Simulation summary

[PET-MAD (a learned potential)] P hopping along Si²⁺-O-Ge(for Si⁴⁺) at a Si(001)/SiO2 interface, model A (across 27: Si-O-Si 161°) with charge +1: formation energy relative to the atom in crystalline Si and a host with the same charge = 3.44 eV, migration barrier = 0.789 eV
[PET-MAD (a learned potential)] Ca hopping along O-Si⁴⁺-O in amorphous SiO2, model A (around 40: Si-O-Si 128° and 128°) with charge +1: formation energy relative to the atom in crystalline Si and a host with the same charge = -1.69 eV, energy change in the hop = -0.800 eV
[HSE06] H hopping along Zn(for Si⁰)-Si³⁺-O at a Si(110)/SiO2 interface, model H (entry 52: Si-Si 2.31 Å, Si-O-Si 146°) at +1.0% strain with charge -1: formation energy relative to the atom in crystalline Si and a host with the same charge = -2.70 eV, energy change in the hop = 1.36 eV
[PET-MAD (a learned potential)] Ca hopping along Si⁴⁺-S(for O)-Si⁴⁺ in amorphous SiO2, model A (across 22: Si-O-Si 136°) with charge +2: formation energy relative to the atom in crystalline Si and a host with the same charge = -4.13 eV, energy change in the hop = 0.108 eV
[PET-MAD (a learned potential)] O hopping along Si⁰-Si²⁺-NH(for O) at a Si(001)/SiO2 interface, model B (entry 10: Si-Si 2.33 Å, Si-O-Si 137°) with charge +1: formation energy relative to the atom in crystalline Si and a host with the same charge = -0.943 eV, energy change in the hop = 4.13 eV
[PET-MAD (a learned potential)] B hopping along Si²⁺-O-Si⁴⁺ at a Si(001)/SiO2 interface, model A (across 27: Si-O-Si 161°) at -3.0% strain with charge +1: formation energy relative to the atom in crystalline Si and a host with the same charge = 3.25 eV, migration barrier = 0.781 eV
[PET-MAD (a learned potential)] Mg hop across Si-O-Si unit no. 19 (132°), along Si(IV)-O-Si(IV), in SiO2 glass (model A, total charge +2): formation energy relative to the atom in crystalline Si and a host with the same charge = -0.0396 eV, energy change in the hop = 0.453 eV
[PET-MAD (a learned potential)] gallium migrating through the Si⁰-Si³⁺-O linkage (entry 2, Si-Si distance 2.30 Å, Si-O-Si bond angle 121°) in model E of the SiO2/Si(110) interface with total charge +1: formation energy relative to the atom in crystalline Si and a host with the same charge = 0.632 eV, migration barrier = 0.37 eV
[HSE06 (VASP, on a learned potential's structure)] Se hopping along O-Si⁴⁺-O in amorphous SiO2, model B (around 110: Si-O-Si 144° and 135°) at -2.1% strain with charge -1: formation energy relative to the atom in crystalline Si and a host with the same charge = 2.38 eV, migration barrier = 0.21 eV
[HSE06] O–Si⁴⁺–O hop of hydrogen around site 16 (∠Si–O–Si = 131° and 139°) in model D of a thick Si(001)–SiO2 interface with a net charge of +1: formation energy relative to the atom in crystalline Si and a host with the same charge = -1.63 eV, energy change in the hop = 0.442 eV, migration barrier = 1.09 eV
[HSE06] As migrating along the Si⁰–Si³⁺–O path at the Si(111)/SiO2 interface under -8.5% strain (charge state -1, model A, entry 13: Si–Si = 2.34 Å, Si–O–Si = 133°) (remark: the structure didn't stay intact): formation energy relative to the atom in crystalline Si and a host with the same charge = 1.19 eV, energy change in the hop = 4.02 eV
[PET-MAD (a learned potential)] O hopping along Si⁰-Si³⁺-O at a Si(110)/SiO2 interface, model H (entry 52: Si-Si 2.31 Å, Si-O-Si 146°) at +1.0% strain with charge +1: formation energy relative to the atom in crystalline Si and a host with the same charge = -1.32 eV, energy change in the hop = 5.31 eV
[PET-MAD (a learned potential)] Si hopping along O-Si⁴⁺-NH(for O) at a rough Si(001)/SiO2 interface (around 1: Si-O-Si 115° and 132°) at +3.9% strain with charge +2: formation energy relative to the atom in crystalline Si and a host with the same charge = 3.65 eV, energy change in the hop = 1.35 eV
[PET-MAD (a learned potential)] N hopping along Si⁰-Al(for Si³⁺)-O at a rough Si(001)/SiO2 interface (entry 19: Si-Si 2.35 Å, Si-O-Si 140°) with charge -1: formation energy relative to the atom in crystalline Si and a host with the same charge = -2.27 eV, migration barrier = 5.55 eV
[PET-MAD (a learned potential)] fluorine (q = -1) diffusing along Si³⁺–O–Si⁴⁺ bridge 22 (bond angle 141°) in SiO2/Si(111) interface model A at a strain of -2.4%: formation energy relative to the atom in crystalline Si and a host with the same charge = -1.58 eV, energy change in the hop = 0.455 eV
[PET-MAD (a learned potential)] S hopping along O-Si⁴⁺-O at a Si(001)/SiO2 interface, model B (around 22: Si-O-Si 150° and 152°) with charge +1: formation energy relative to the atom in crystalline Si and a host with the same charge = 2.19 eV, migration barrier = 0.55 eV
[HSE06 (VASP, on a learned potential's structure)] Ne hopping along O-Si⁴⁺-O at a Si(001)/SiO2 interface, model B (around 16: Si-O-Si 143° and 152°) at +2.0% strain with charge +1: formation energy relative to the atom in crystalline Si and a host with the same charge = -2.74 eV, migration barrier = 0.22 eV